{"compound": "a free-standing (101) film of 6 cation layers cut from tetragonal (P42/nmc) HfO2", "system": "indexed on a 3.6 × 3.6 × 5.2 Å cell, bare, doped with 1 Al for Hf and 1 F for O per 45 Å² cell, dopants in the second cation layer", "method": "r2SCAN+rVV10", "remark": "not checked against measurements; the doped film is only metastable", "shortest d(Al–F) [Å]": 1.88, "mean change in the vectors of bonds distant from the dopant sites [Å]": 0.08}